Computed values

linear response in r2SCAN gives Nb13Ge3 (space group Fm-3) (spin-orbit: if heavy) an electron-phonon coupling λ of 1.19. linear response in r2SCAN gives ZnNi3N (space group Cmcm) an electron-phonon coupling λ of 0.24. linear response in r2SCAN predicts that ZnNb2Zr2 (space group I4/mmm) (spin-orbit: if heavy) has an electron-phonon coupling λ of 0.97. linear response in r2SCAN predicts that AlZnCaGe2 (space group P3m1) (spin-orbit: if heavy) has an electron-phonon coupling λ of 0.40. linear response in r2SCAN predicts that RuTcSc2 (space group Fm-3m) has an electron-phonon coupling λ of 0.86. linear response in r2SCAN gives Zr6N5 (space group I4/mmm) an electron-phonon coupling λ of 1.21. linear response in r2SCAN predicts that Li3Mo2N4 (space group R-3m) (spin-orbit: if heavy) has an electron-phonon coupling λ of 0.44. linear response in r2SCAN predicts that BaZnGa (space group P6/mmm) (spin-orbit: if heavy) has an electron-phonon coupling λ of 0.54. linear response in r2SCAN gives Sc7O8 (space group Fm-3m) (spin-orbit: if heavy) an electron-phonon coupling λ of 0.56. linear response in r2SCAN predicts that Al2Sc (space group P6_3/mmc) has an electron-phonon coupling λ of 0.25. linear response in r2SCAN gives Sr3Ga2Ge4 (space group P31m) an electron-phonon coupling λ of 0.76. linear response in r2SCAN gives Tc2Mo3Si3 (space group Ibam) (spin-orbit: if heavy) an electron-phonon coupling λ of 1.00. linear response in r2SCAN gives NbTi3N4 (space group Pm-3m) an electron-phonon coupling λ of 1.21. linear response in PBEsol predicts that Zr2ScN3 (space group P-3m1) has an electron-phonon coupling λ of 0.57. linear response in PBEsol gives Rb2Fr2Se (space group R-3m) an electron-phonon coupling λ of 0.26. linear response in r2SCAN predicts that ZrMg2N2 (space group P-3m1) has an electron-phonon coupling λ of 0.34. linear response in r2SCAN predicts that Ti6SiC4 (space group Cmcm) has an electron-phonon coupling λ of 0.23. linear response in r2SCAN predicts that MoNb2Ge2 (space group P4/mbm) has an electron-phonon coupling λ of 0.73. linear response in r2SCAN predicts that Sc3AsSe2 (space group Immm) has an electron-phonon coupling λ of 0.37. linear response in r2SCAN predicts that Ta5TmB12 (space group Pmmm) has an electron-phonon coupling λ of 0.73. linear response in r2SCAN predicts that NaLiC12 (space group P-6m2) (spin-orbit: if heavy) has an electron-phonon coupling λ of 0.37. linear response in r2SCAN gives Ti8C4N3 (space group C2/m) an electron-phonon coupling λ of 0.33. linear response in PBEsol predicts that Cu3H2 (space group R-3c) has an electron-phonon coupling λ of 0.85. linear response in r2SCAN gives Be4AgCu5 (space group P4mm) (spin-orbit: if heavy) an electron-phonon coupling λ of 0.28. linear response in r2SCAN gives Zn2Ni4CoSi8 (space group I-4m2) (spin-orbit: if heavy) an electron-phonon coupling λ of 0.38. linear response in r2SCAN predicts that NbMo6N4 (space group C2/m) has an electron-phonon coupling λ of 0.76. linear response in r2SCAN gives Zr3Nb2MoC6 (space group R3m) an electron-phonon coupling λ of 0.66. linear response in r2SCAN predicts that LaBa4O5 (space group I4) has an electron-phonon coupling λ of 0.33. linear response in r2SCAN gives Ti7Al (space group P-6m2) (spin-orbit: if heavy) an electron-phonon coupling λ of 0.55. linear response in r2SCAN gives Nb3B2C2 (space group R-3m) (spin-orbit: if heavy) an electron-phonon coupling λ of 0.59. linear response in r2SCAN gives FeCo3Si8 (space group Pm-3m) (spin-orbit: if heavy) an electron-phonon coupling λ of 0.67. linear response in PBEsol gives Tc9Ni (space group P21/m) an electron-phonon coupling λ of 0.65.